Simulation summary

r2SCAN+rVV10 gives a T-phase (P42/nmc) HfO<sub>2</sub> (100) film with 8 layers of metal ions and vacuum on both sides (indexed on a 3.6 × 3.6 × 5.2 Å cell, with 3 HF taken up on each face per 37 Å² cell) (remark: not checked against measurements; it may have no barrier to the lower form; only metastable) a mean F–cation distance for F atoms bonded to 1 cation at the surface of 1.99 angstrom, a mean q<sub>Bader</sub> of surface F bound to 1 cation of -0.74 e, an average bond length d<sub>avg</sub> of surface F coordinated to 3 metal atoms of 2.18 angstrom, a Bader partial charge averaged over surface fluorine atoms bridging 3 cations of -0.79 e, an average bond length d<sub>avg</sub> of surface O coordinated to 3 metal atoms of 2.06 angstrom and a Bader partial charge averaged over surface oxygen atoms bridging 3 cations of -1.26 e.
r2SCAN+rVV10 predicts that a Pca2_1 ZrO<sub>2</sub> (111) slab in vacuum (5 cation layers) (polar axis c, with 4 HF taken up on each face per 46 Å² cell) (remark: not checked against measurements) has a mean bond length of F bound to 1 cation (at the polarization's negative face) of 1.97 Å, a mean Bader charge of F bound to 1 cation (at the polarization's negative face) of -0.73 e, an average bond length of 2-fold coordinated F at the negative polar surface of 2.13 angstrom, an average net Bader charge of F with 2 cation neighbors at the P− surface of -0.77 e, an average bond length of 3-fold coordinated O at the negative polar surface of 2.11 angstrom and an average net Bader charge of O with 3 cation neighbors at the P− surface of -1.31 e.
r2SCAN+rVV10 gives an m-Hf<sub>0.5</sub>Zr<sub>0.5</sub>O<sub>2</sub> (111) slab in vacuum (P21/c, 5 cation layers) (Hf and Zr in alternate planes, with 1 × (O replaced by 2 F) on each face per 49 Å² cell) (remark: not checked against measurements) a mean bond length of F bound to 1 cation (at the face with the higher vacuum level) of 1.92 Å, a mean Bader charge of F bound to 1 cation (at the face with the higher vacuum level) of -0.71 e, a mean cation–F bond length for 2-coordinate F on the higher-vacuum-level side of 2.14 angstrom, a Bader charge averaged over F atoms bound to 2 cations on the face of higher vacuum level of -0.76 e, a mean cation–O bond length for 2-coordinate O on the higher-vacuum-level side of 1.99 angstrom and a Bader charge averaged over O atoms bound to 2 cations on the face of higher vacuum level of -1.24 e.